First-principles data

- ilmenite MgSnO3, temperature: 300: Boltzmann equation in PET-OMAD, on a structure that the potential relaxed and DFT didn't mean lattice thermal conductivity at 300 K by the Boltzmann equation in a learned potential 11.97 W/(m K), lattice thermal conductivity in its best direction at 300 K by the Boltzmann equation in a learned potential 12.10 W/(m K), lattice thermal conductivity in its worst direction at 300 K by the Boltzmann equation in a learned potential 11.70 W/(m K), ratio of the best direction's lattice thermal conductivity to the worst's at 300 K by the Boltzmann equation in a learned potential 1.03, mean lattice thermal conductivity with one isotope of each element at 300 K by the Boltzmann equation in a learned potential 12.25 W/(m K), mean width of the phonons, as a share of their frequency, at 300 K by the Boltzmann equation in a learned potential 1.37 %; vs observed: MgSnO3 (phase not stated): thermal conductivity 0.0808 W/(cm K) (321.7 K, bulk density 5.18 g/cm3, water absorption 0.26%)